DFT results

[HSE06 on r2SCAN geometries] a-GaZnO (Ga:Zn = 1:5), Zn atom (bonded to 4 O; 2.53 Å from the defect) at an O vacancy (charge +2; the missing O was bonded to 4 Zn; nearest metals Zn at 1.6 Å, Zn at 1.9 Å, Zn at 2.2 Å, Zn at 2.5 Å and Zn at 3.1 Å) (remark: such values missed their lab check; a learned potential made the glass; includes a lasting rearrangement of the glass): quadrupole coupling C_Q of ⁶⁷Zn = 21.9 MHz